First-principles data

Task: estimate the HSE06 on r2SCAN geometries result for a Zn atom (bonded to 4 O at 1.87 to 2.14 Å) in amorphous oxide with a metal composition of In:Ga:Zn = 1:3:6 (defect-free, quenched sample 7) (remark: such values missed their lab check; a learned potential made the glass).
Answer: ⁶⁷Zn quadrupolar coupling constant C_Q -31.6 MHz

Task: estimate the HSE06 on r2SCAN geometries result for a Zn atom (bonded to 4 O; 2.51 Å from the defect) at interstitial H (charge +1; as a hydroxyl; nearest metals Ga at 2.4 Å, Zn at 2.5 Å, Zn at 2.6 Å, Zn at 2.8 Å and Ga at 2.9 Å) in a-GaZnO (Ga:Zn = 1:2) (remark: such values missed their lab check; a learned potential made the glass; includes a lasting rearrangement of the glass).
Answer: ⁶⁷Zn quadrupolar coupling constant C_Q -26.2 MHz

Task: estimate the HSE06 on r2SCAN geometries result for a Zn atom (bonded to 4 O at 1.90 to 2.02 Å) (the lower in coupling of 2 such) in amorphous oxide with a metal composition of In:Ga:Zn = 2:1:3 (defect-free, quenched sample 3) (remark: such values missed their lab check; a learned potential made the glass).
Answer: ⁶⁷Zn quadrupolar coupling constant C_Q -20.3 MHz

Q: What does LAK on r2SCAN geometries give for a Zn atom (bonded to 4 O; 3.26 Å from the defect) at an O vacancy (charge +2; the missing O was bonded to 1 In and 2 Ga; nearest metals Ga at 2.4 Å, In at 2.5 Å, Ga at 2.5 Å, Zn at 2.9 Å and Zn at 3.3 Å) in amorphous oxide with a metal composition of In:Ga:Zn = 1:3:2 (remark: such values missed their lab check; a learned potential made the glass)?
A: The ⁶⁷Zn quadrupolar coupling constant C_Q is 19.7 MHz.

Task: estimate the HSE06 on r2SCAN geometries result for a Zn atom (bonded to 4 O; 3.72 Å from the defect) at an O vacancy holding one H (charge +1; as H on metal; the missing O was bonded to 3 In; nearest metals In at 1.9 Å, In at 2.0 Å, In at 2.1 Å, In at 3.6 Å and In at 3.7 Å) in a-InZnO (In:Zn = 5:1) (remark: such values missed their lab check; a learned potential made the glass).
Answer: ⁶⁷Zn quadrupolar coupling constant C_Q 18.8 MHz

Q: What does DFT (r2SCAN) give for a Zn atom (bonded to 3 O; to 4 O without the defect; 3.95 Å from the defect) at interstitial H (charge -1; as a hydroxyl; nearest metals Zn at 2.6 Å, In at 2.7 Å, Ga at 2.8 Å, In at 2.9 Å and In at 2.9 Å) in amorphous In-Ga-Zn oxide (In:Ga:Zn = 5:1:6) (remark: such values missed their lab check; a learned potential made the glass; it may ionize in a larger cell; metals trap two of the electrons, and in HSE06 such forms are almost never as stable as charge +1)?
A: The ⁶⁷Zn quadrupolar coupling constant C_Q is 18.6 MHz and the ηQ is 0.79.

Q: What does DFT (r2SCAN) give for a Zn atom (bonded to 4 O at 1.90 to 2.10 Å) in amorphous In-Zn oxide (In:Zn = 1:5) (defect-free, quenched sample 3) (remark: such values missed their lab check; a learned potential made the glass)?
A: The ⁶⁷Zn quadrupolar coupling constant C_Q is 20.1 MHz and the ηQ is 0.41.

Task: estimate the DFT (r2SCAN) result for a Zn atom (bonded to 4 O; 2.75 Å from the defect) at interstitial H (charge +1; as a hydroxyl; nearest metals Zn at 2.4 Å, Zn at 2.4 Å, Zn at 2.6 Å, Ga at 2.7 Å and Zn at 2.7 Å) in amorphous Ga-Zn oxide (Ga:Zn = 1:1) (remark: such values missed their lab check; a learned potential made the glass; includes a lasting rearrangement of the glass).
Answer: ⁶⁷Zn quadrupolar coupling constant C_Q -15.2 MHz and ηQ 0.35

Q: What does DFT (r2SCAN) give for a Zn atom (bonded to 4 O at 1.99 to 2.04 Å) in a-InZnO (In:Zn = 1:2) (defect-free, quenched sample 3) (remark: such values missed their lab check; a learned potential made the glass)?
A: The ⁶⁷Zn quadrupolar coupling constant C_Q is -18.4 MHz and the ηQ is 0.47.

Task: estimate the HSE06 on r2SCAN geometries result for a Zn atom (bonded to 3 O; to 4 O without the defect; 1.67 Å from the defect) at an O vacancy (charge 0; the missing O was bonded to 1 In and 2 Zn; nearest metals Zn at 1.4 Å, Zn at 1.7 Å, In at 1.9 Å, Zn at 3.4 Å and Zn at 3.5 Å) in a-InZnO (In:Zn = 1:1) (remark: such values missed their lab check; a learned potential made the glass).
Answer: ⁶⁷Zn quadrupolar coupling constant C_Q -6.4 MHz

Q: What does DFT (r2SCAN) give for a Zn atom (bonded to 5 O; 3.86 Å from the defect) at an O vacancy with one H 2.2 Å away (charge -1; as H on metal; the missing O was bonded to 2 Ga and 1 Zn; the metals nearest to the vacant site are Ga at 1.6 Å, Zn at 1.7 Å, Ga at 2.7 Å, Zn at 3.1 Å and Zn at 3.2 Å) in amorphous oxide with a metal composition of In:Ga:Zn = 1:1:2 (remark: such values missed their lab check; a learned potential made the glass; metals trap two of the electrons, and in HSE06 such forms are almost never as stable as charge +1; includes a lasting rearrangement of the glass)?
A: The ⁶⁷Zn quadrupolar coupling constant C_Q is 20.7 MHz and the ηQ is 0.66.

Q: What does DFT (r2SCAN) give for a Zn atom (bonded to 4 O; 3.62 Å from the defect) at an O vacancy holding two H (charge 0; as two H on metals; the missing O was bonded to 3 In and 1 Zn; nearest metals In at 2.0 Å, Zn at 2.1 Å, In at 2.2 Å, In at 2.3 Å and Zn at 3.6 Å) in amorphous oxide with a metal composition of In:Ga:Zn = 2:1:2 (remark: such values missed their lab check; a learned potential made the glass)?
A: The ⁶⁷Zn quadrupolar coupling constant C_Q is -16.6 MHz and the ηQ is 0.86.